First-principles data

Crystal  Space group  Method  E above hull [meV per atom]  D_calc [g/cc]
BaMn₂O₃  Immm  r2SCAN+U  0.0  5.75